First-principles data

1. MgHfO3 (space group Cm): DFT-PBE mean distance between the Mg site and its first-shell neighbors 2.211 Å